First-principles data

* Ti3MoSi4 [Pmmm], Ta substituting for Mo, 1 in 4: HSE ΔE_sub -0.31 eV
* rhombohedral Ni3Pb2S2 [R-3m], Zn incorporated on the Ni sublattice, on 1 of 12 sublattice sites: r²SCAN (remark: doubtful) ΔE_sub 0.53 eV
* famatinite-type Cu3AsSe4, Ir incorporated on the Cu sublattice (site 2 of 2), on 1 of 12 sublattice sites: GGA-PBEsol ΔE_sub 1.14 eV
* Hf6InSb [Pm-3], Sn substituting for Sb, 1 in 4: r²SCAN ΔE_sub 0.22 eV
* monoclinic Cs3RbCd2Pb2 [Pm], Sn incorporated on the Pb sublattice (site 2 of 2), on 1 of 8 sublattice sites: PET-OMat-S (machine-learned potential) ΔE_sub -0.16 eV
* cubic K2LiNiF6 [Fm-3m], Rb incorporated on the K sublattice, on 1 of 6 sublattice sites: GGA-PBEsol ΔE_sub 0.18 eV
* zeta-Cu10Sn3 [P63/m], Ga incorporated on the Sn sublattice, on 1 of 6 sublattice sites: HSE (remark: doubtful: it includes the strain energy of another functional's geometry) ΔE_sub -0.27 eV
* tetragonal V3B2 [P4/mbm], Sb incorporated on the vanadium sublattice (12-fold site), on 1 of 18 sublattice sites: r2SCAN+SOC ΔE_sub 2.92 eV